Computed values

CCSD(T)//PBE0-D3(BJ) run on gas-phase reaction Al(allyl)Cl2 → AlCl2 + allyl (remark: not checked against measurements; the program warned about an electronic state) finished: bond dissociation enthalpy at 298 K = 280.2 kJ/mol
PBEsol on HSE06 geometries run on HfO2 (Pca21), interstitial O, charge +1, spin 1/2, about C1 symmetry, nucleus: O with 3 Hf at 2.04 to 2.17 Å, 2.43 Å from the atom with the most spin (remark: this charge is never the stable one; the electron may be partly the host's own) finished: isotropic ¹⁷O hyperfine coupling a = -4.22 MHz, axial ¹⁷O hyperfine coupling b (A∥ = a + 2b) = -12.0 MHz, quadrupole coupling eQVzz/h of ¹⁷O = 1.01 MHz, net spin on the atom (in its Voronoi cell) = 0.076 electrons
HSE06 (relaxed in HSE06) run on substitutional Cl on the O site in amorphous In-Ga-O (In:Ga = 1:2), mean over sites (remark: a learned potential made the glass; not checked against measurements; some of its traps are shallow in r2SCAN, and may ionise in a larger cell) finished: transition level below conduction band (+1/-1) = -0.53 eV
LAK ΔSCF on r2SCAN geometries run on InGaZnO4 quenched into the amorphous state at 270 K ps⁻¹, Ga atom (neighbours O at 1.82, 1.86, 1.88 and 1.90 Å; nearest metal Zn at 3.09 Å), defect-free, quenched sample 8 (remark: not checked against measurements; a learned potential made the glass) finished: core-level Ga 2p binding-energy shift (relative to its element's mean in the defect-free film) = 0.05 eV
transition-state theory on rev-vdW-DF2//r2SCAN+rVV10 run on bare C54-TiSi2(001), reaction MoO2Cl2 → MoO2Cl2* (between the inhibitors) at a full inhibitor layer of pyridine (bound by pyridine → C5H4N* + H*; 3.8 per nm²), 1.57 nm² cell, gas at 10 Pa (remark: not checked against measurements; a lower path may exist; from a constrained structure, not a true saddle; the adsorbed precursor is ionized, so this holds only at about one per cell; the slab has a lower form; the top may be a constrained point on the way into the layer; with estimated vibrations) finished: log10 of the rate constant of the reaction from the adsorbed state in s⁻¹ (400 °C) = 10.0
r2SCAN run on wurtzite GaN co-doped with Zn (4.17% of cation sites) and Hf (4.17% of cation sites), stress-free, one quasi-random Ga44Zn2Hf2N48 cell (remark: not checked against measurements) finished: longitudinal sound speed along c at open circuit = 7.71 km/s
rev-vdW-DF2 run on CHC adsorbed on Rh(211), 1.07 nm² cell (remark: the surface itself rearranges) finished: mean formation energy per adsorbate (8.4 per nm², against CH4(g) and H2(g)) = 2.48 eV, mean formation energy per adsorbate (9.4 per nm², against CH4(g) and H2(g)) = 2.59 eV, mean formation energy per adsorbate (11.2 per nm², against CH4(g) and H2(g)) = 2.98 eV
r2SCAN-D4//PBE0-D3(BJ) run on the gas-phase reaction Zr(NMe2)3(NEt2) → Zr(NMe2)3 + NEt2 (remark: not checked against measurements) finished: bond dissociation enthalpy at 298 K = 339.6 kJ/mol
RPBE ΔSCF on r2SCAN+rVV10 geometries run on bare cubic TaN(100), distorted, surface Ta atom (bonded to 5 N, and to S of the adsorbate; 0.6 Å below the adsorbate-free surface's top heavy atom) beside intact adsorbed EtSH, coverage 0.65 per nm² (remark: its lab check passed, but had no case like this; the thin slab distorts; the surface is metastable, as it has a lower form; the slab is probably too thin, so it may be 0.4 eV off) finished: core-level Ta 4f7/2 binding-energy shift (relative to the substrate's own line) = -0.16 eV
scalar-relativistic PBE0 run on free pair of neutral magnesium and palladium atoms, lowest electronic state found, head-on collision, by centre-of-mass energy (remark: not checked against measurements) finished: distance of closest approach (at 1 eV) = 1.787 Å, distance of closest approach (at 3 eV) = 1.669 Å, distance of closest approach (at 10 eV) = 1.466 Å, distance of closest approach (at 30 eV) = 1.243 Å, distance of closest approach (at 100 eV) = 0.985 Å, distance of closest approach (at 300 eV) = 0.740 Å
ωB97M-V//ωB97X-D3(BJ) run on ionizing electron–Al(CF3)Cl2 collision producing AlCl2 + CF3⁺ + 2e in the gas phase (remark: not checked against measurements) finished: thermochemical threshold energy at 0 K = 12.30 eV
r2SCAN+rVV10//rev-vdW-DF2 run on reaction Ir(hfac)(CO)2* → Ir(hfac)(CO)* + CO* on Ir(111), hfac: hexafluoroacetylacetonate (remark: this method puts whole depositions too far uphill) finished: reaction energy (each species adsorbed separately) = -0.23 eV